compound & space group & system & method & result & observed \\
\hline
LaYNb2O8 & C2 & Re substituting for Nb (site 2 of 2), 1 in 4 & DFT-PBEsol & lattice constant a 7.035 Å; lattice constant b 11.15 Å; lattice constant c 5.080 Å; mean distance from the doped site to its 4 nearest neighbours 1.890 Å; change in volume per atom -0.629 % & - \\
CrTiHfN$_{3}$ & I4mm, No. 107 & - & DFT-PBEsol & lattice constant a 3.052 Å; lattice constant c 12.81 Å; density 8.921 g/cm³; mean distance to the nearest neighbour 2.033 Å; shortest distance between two atoms 1.954 Å & - \\
Cd$_{2}$ZnS$_{2}$Se & I$\bar{4}$m2, No. 119 & - & DFT-r2SCAN & lattice constant a 4.080 Å; lattice constant c 17.58 Å & - \\
Al$_{2}$PAs & P3m1, No. 156 & Se at the P position (SeP), doped at 1 in 9, biaxially strained by +1.2% in the (0001) plane & DFT-PBE & lattice constant a 4.011 Å; lattice constant c 6.474 Å; mean distance from the doped site to its 4 nearest neighbours 2.573 Å; change in volume per atom -0.183 % & - \\
Tl$_{2}$Ga$_{2}$SSe$_{3}$ & P3m1, No. 156 & - & PBE+D3(BJ) & lattice constant a 3.910 Å; lattice constant c 16.33 Å; density 6.275 g/cm³; mean distance to the nearest neighbour 2.572 Å; mean distance from Ga to its 4 nearest neighbours 2.547 Å & - \\
beta-HgS & F-43m & - & DFT-PBEsol & lattice constant a 5.889 Å; density 7.567 g/cm³; mean distance to the nearest neighbour 2.550 Å; shortest distance between two atoms 2.550 Å & a = 5.84 Å (β, zincblende, 298 K), density = 7730 kg/m³ (β, 298 K) \\
SnGe$_{3}$Se$_{2}$Te$_{2}$ & R3m, No. 160 & - & rev-vdW-DF2 & lattice constant a 4.158 Å; lattice constant c 42.38 Å & - \\
TiHfCN & R3m, No. 160 & - & DFT-r2SCAN & lattice constant a 3.143 Å; lattice constant c 15.37 Å & - \\
B$_{2}$NAs & C2/m, No. 12 & O at the N position (ON), 12.5% O-doped, at a (010) biaxial strain of +3% (ordered structure's axes) & DFT-PBEsol & lattice constant a 13.19 Å; lattice constant b 2.598 Å; lattice constant c 5.507 Å; mean distance from the doped site to its 3 nearest neighbours 1.555 Å; change in volume per atom 0.478 % & - \\
Sn$_{3}$Ge$_{3}$N$_{8}$ & Imm2, No. 44 & - & DFT-PBEsol & lattice constant a 6.104 Å; lattice constant b 6.161 Å; lattice constant c 8.644 Å & - \\
tungsten digermanide & I4/mmm, No. 139 & - & DFT-PBEsol & lattice constant a 3.306 Å; lattice constant c 8.197 Å; density 12.20 g/cm³; mean distance to the nearest neighbour 2.678 Å; shortest distance between two atoms 2.671 Å & a = 3.32, c = 8.192 Å (MoSi2 type, Ge-rich limit of homogeneity range, quenched from 77 kbar synthesis, X-ray powder diffraction), density = 12.1 g/cm³ (MoSi2 type, X-ray density, Ge-rich limit of homogeneity range, X-ray powder diffraction) \\
WMoSe$_{4}$ & P$\bar{6}$m2, No. 187 & In at the Mo position (InMo), substituted fraction x = 1/4 & PBE+D3(BJ) & lattice constant a 3.328 Å; lattice constant c 12.76 Å; mean distance from the doped site to its 6 nearest neighbours 2.690 Å; change in volume per atom 2.984 % & - \\
tungsten disulphide & P6$_{3}$/mmc, No. 194 & Cl at the S position (ClS), substituted fraction x = 1/16 & PBE+D3(BJ) & lattice constant a 3.147 Å; lattice constant c 12.14 Å; mean distance from the doped site to its 3 nearest neighbours 2.512 Å; change in volume per atom -0.222 % & - \\
Sc$_{2}$InN$_{3}$ & I4/mmm, No. 139 & - & DFT-PBE & lattice constant a 3.236 Å; lattice constant c 13.83 Å & - \\
NbMo$_{2}$TiN$_{4}$ & P2/m, No. 10 & W at the Mo position (WMo) (site 2 of 2), 12.5% W-doped & DFT-r2SCAN & lattice constant a 4.980 Å; lattice constant b 2.871 Å; lattice constant c 5.668 Å; mean distance from the doped site to its 6 nearest neighbours 2.175 Å; change in volume per atom 0.013 % & - \\
ZrCo$_{2}$ & Fd$\bar{3}$m, No. 227 & Nb at the Zr position (NbZr), substituted fraction x = 1/8 & DFT (LDA) & lattice constant a 6.723 Å; mean distance from the doped site to its 16 nearest neighbours 2.792 Å; change in volume per atom -0.789 % & - \\
PbHfO3 & Pbam & In substituting for Pb (4-fold site), 1 in 8 & DFT-PBEsol & lattice constant a 5.810 Å; lattice constant b 11.63 Å; lattice constant c 8.151 Å; mean distance from the doped site to its 4 nearest neighbours 2.295 Å; change in volume per atom -1.002 % & - \\
TiW & Cmmm, No. 65 & Hf at the Ti position (HfTi), 12.5% Hf-doped & DFT (LDA) & lattice constant a 3.128 Å; lattice constant b 4.514 Å; lattice constant c 4.397 Å; mean distance from the doped site to its 8 nearest neighbours 2.759 Å; change in volume per atom 1.633 % & - \\
BST50 & Pm, No. 6 & N at the O position (NO) (site 4 of 4), substituted fraction x = 1/18 & DFT-PBEsol & lattice constant a 3.911 Å; lattice constant b 7.875 Å; lattice constant c 4.023 Å; mean distance from the doped site to its 2 nearest neighbours 2.029 Å; change in volume per atom 1.002 % & - \\
Pt & Fm-3m & - & DFT-r2SCAN & lattice constant a 3.940 Å; density 21.19 g/cm³; mean distance to the nearest neighbour 2.786 Å; mean distance from Pt to its 12 nearest neighbours 2.786 Å & a = 3.92 Å (cubic), density = 21.45 g/cm³ (native platinum) \\
Nb$_{4}$TaN$_{5}$ & Amm2, No. 38 & - & DFT-PBE & lattice constant a 2.881 Å; lattice constant b 14.77 Å; lattice constant c 5.117 Å; density 9.498 g/cm³; mean distance to the nearest neighbour 2.226 Å; mean distance from N to its 6 nearest neighbours 2.232 Å & - \\
MgCu2-type BaPd$_{2}$ & - & Au at the Pd position (AuPd), substituted fraction x = 1/16 & DFT-r2SCAN & lattice constant a 8.041 Å; mean distance from the doped site to its 6 nearest neighbours 2.841 Å; change in volume per atom 0.819 % & - \\
InGaAs$_{2}$ & P3m1, No. 156 & - & DFT-r2SCAN & lattice constant a 4.151 Å; lattice constant c 6.864 Å & - \\
bcc lithium metal & - & - & DFT-PBEsol & lattice constant a 3.426 Å & a = 3.5 Å (bcc, 298 K) \\